Computed values

Calculations on the etch step H(g) → H (on its neighbour Si), with the surface's Ge-Si parted (the first reaction of H• near the Ge-Si dimer bond of (*Si)2(*SiH)GeH) on Si0.5Ge0.5(100)-(2×1), with one H on each dimer atom (near the site: one Si atom starts bonded to H at 1.49, Ge at 2.38, Ge at 2.39, Ge at 2.44 Å, 1.22 nm² cell) with r2SCAN+rVV10 (remark: not checked against measurements; one random arrangement of the alloy) yield a reaction energy (from the separated reactants to the product) of -1.21 eV.

Calculations on the reaction Ga(C2H5)2* → GaC2H5* + H* + C2H4(g) (β-hydride elimination; the group's β H atom goes to a surface Ga atom that is three or more bonds from its site) at two bonded surface atoms (Ga-H and As-Ga(C2H5)2) on otherwise clean GaAs(110) (1.35 nm² cell) with HSE06-D3(BJ)//r2SCAN+rVV10 (remark: not checked against measurements) yield a reaction energy (to the separated products) of 1.57 eV, a reaction energy (to the adsorbed products, before desorption) of 0.92 eV and a desorption energy of the gaseous product of 0.64 eV.

Calculations on the reaction Ir(cod)(Cp)* → Ir(cyclo[CCH2CH2CHCHCH2CH2CH])(Cp)* + H* on Ir(100) (cod: 1,5-cyclooctadiene) with rev-vdW-DF2 (remark: this method puts whole depositions too far uphill; an adsorbate's ring lies on the surface, and has nearly left its metal) yield a reaction energy (each species adsorbed separately) of -3.35 eV.

With r2SCAN+rVV10//rev-vdW-DF2, we obtain for the bond-breaking step Si3H8* → SiH3SiH2* + SiH3* on Co/Si-terminated CoSi(100) with a pre-adsorbed iPr-dad layer of 0.6 nm⁻² (1.56 nm² cell, iPr-dad: 1,4-diisopropyl-1,4-diazabutadiene) (remark: not checked against measurements; an adsorbate has partly split; an adsorbed state may be short-lived; it may split as it lands; the energy of spin polarization is rev-vdW-DF2's; the slab's lower magnetic state isn't used) a reaction energy (each species adsorbed separately) of -0.74 eV.